Computed values

HfPd<sub>2</sub> in No. 191 by DFT-LDA → density of states within about 0.2 eV of the Fermi level 0.813 states/eV per atom, mean Fermi velocity 5.177 10⁵ m/s
RhPt<sub>3</sub> in No. 47 by HSEsol → density of states within about 0.2 eV of the Fermi level 1.310 states/eV per atom, mean Fermi velocity 3.852 10⁵ m/s
LaCuGaAl2 in Imm2, on the lattice of LaPdGaAl2 by mBEEF → density of states within about 0.2 eV of the Fermi level 0.295 states/eV per atom
MnNiO<sub>2</sub> in No. 65, at 8 GPa by r²SCAN → density of states within about 0.2 eV of the Fermi level 0.425 states/eV per atom, spin polarisation near the Fermi level 28.46 %, largest spin moment on one atom 4.267 μB
SrAu<sub>2</sub>AgAl<sub>2</sub> in No. 164 by r²SCAN+SOC → density of states within about 0.2 eV of the Fermi level 0.327 states/eV per atom
Mg<sub>2</sub>AuZn<sub>3</sub> in No. 166 by GGA-PBEsol → density of states within about 0.2 eV of the Fermi level 0.261 states/eV per atom, Drude plasma energy (mean over directions) 6.375 eV, Drude plasma energy (in the basal plane) 6.325 eV, Drude plasma energy (along c) 6.475 eV, resistivity times mean free path, ρλ (mean over directions) 12.96 10⁻¹⁶ Ω m², resistivity times mean free path, ρλ (in the basal plane) 13.18 10⁻¹⁶ Ω m²
Ti4ZrCu in P4/mmm by vdW-DF2 → density of states within about 0.2 eV of the Fermi level 1.199 states/eV per atom
W2C3 in P63/mmc, on the lattice of W2N3 by r²SCAN+D3(BJ) → density of states within about 0.2 eV of the Fermi level 0.097 states/eV per atom
Ti4Ga3 in P6/mmm by SCAN → density of states within about 0.2 eV of the Fermi level 0.386 states/eV per atom
Pd2AgSn in Fm-3m by LAK → density of states within about 0.2 eV of the Fermi level 0.387 states/eV per atom, mean Fermi velocity 9.497 10⁵ m/s
YZnSi in No. 109, on the lattice of LaZnSi by HSE → density of states within about 0.2 eV of the Fermi level 0.353 states/eV per atom
PtTiGeSi in No. 31 by GGA-PBEsol → density of states within about 0.2 eV of the Fermi level 0.381 states/eV per atom, shear modulus (Hill average) 66.79 GPa, Young's modulus (Hill average) 174.7 GPa, Poisson's ratio (Hill average) 0.308, longitudinal speed of sound in a polycrystal 5.146 km/s, transverse speed of sound in a polycrystal 2.712 km/s